First-principles data

[r²SCAN+rVV10] Cs3FeBr5 in I4/mcm: largest spin moment on one atom = 3.499 μB
[HSE06] tetragonal Ti₈Ta in I4/mmm, (110) slab, film thickness 12.2 Å: density of states within about 0.2 eV of the Fermi level = 1.475 states/eV per atom
[vdW-DF3-opt2] tetragonal Sc₃Pd₁₂Sb in P4/mmm, neutral vacant Sc site (site 2 of 2), supercell size: 32 atoms: density of states within about 0.4 eV of the Fermi level = 0.703 states/eV per atom
[TASK] rhombohedral graphite (C) in R3̄m, substitutional Cl impurity, 1 out of 50 (remark: doubtful: the moment doesn't fit the electron count, so bands are partly filled on this k-mesh): net spin moment of the cell = 0.547 μB, largest spin moment on one atom = 0.048 μB